tetragonal ZnPt2Ta (P4/mmm) by r2SCAN => mean Bader atomic volume of tantalum 13.0 Å^3, mean Bader atomic volume of platinum 18.5 Å^3, mean Bader atomic volume of zinc 10.6 Å^3
tetragonal Au3MoTi4 (P4/mmm) by r2SCAN => mean Bader atomic volume of titanium 10.7 Å^3, mean Bader atomic volume of molybdenum 20.3 Å^3, mean Bader atomic volume of gold 23.8 Å^3
tetragonal GaPt3Y2Ge4 (P-4m2) by r2SCAN => mean Bader atomic volume of yttrium 15.6 Å^3, mean Bader atomic volume of platinum 23.8 Å^3, mean Bader atomic volume of gallium 14.9 Å^3, mean Bader atomic volume of germanium 16.6 Å^3
monoclinic La6CP2 (P21/c) by r2SCAN+rVV10 => mean Bader atomic volume of lanthanum 28.9 Å^3, mean Bader atomic volume of carbon 17.2 Å^3, mean Bader atomic volume of phosphorus 30.7 Å^3